Computed values

PBE run on Tl₂V₃Sc₃C₂ (P4̄m2, #115), -0.5% (110) biaxial strain finished: lattice constant a = 4.341 Å, lattice constant c = 8.529 Å, density = 7.443 g/cm³, mean distance to the nearest neighbour = 2.301 Å, shortest distance from Sc to its first shell of neighbours = 2.171 Å, longest distance from Sc to its first shell of neighbours = 2.237 Å